Simulation summary

r2SCAN predicts that C impurity at the hcp Ru (20-21)[1-210] symmetric tilt GB (1.39 solutes per nm² of boundary) (remark: this method missed its lab check) has a most negative segregation energy among the sites, from the most stable site in bulk Ru (negative = attractive) of -1.26 eV.